crystal & symmetry & case & theory & result \\
\hline
CuAlSTe & Cc & (010) facet, 11.9 Å thick film & HSE06 & theoretical min. direct gap 2.400 eV \\
CaAlSi & I4$_1$md & substitutional germanium on the silicon site, substituted fraction x = 1/10 & r2SCAN & substitution energy E$_{sub}$ -0.25 eV \\
Ca$_3$Nb$_3$Ir$_6$Al$_2$Zn & F222 & - & r2SCAN & density of states N(E) averaged over approximately E$_F$ ± 0.4 eV 0.635 states/eV per atom; enthalpy of mixing ΔH$_{mix}$ from the I-4m2 end members CaNbIr$_2$Al and CaNbIr$_2$Zn -5.521 meV per atom \\
YZnAsO & R-3m & (11-20) facet, 9.8 Å thick film & HISS & ionization potential (IP) 4.54 eV \\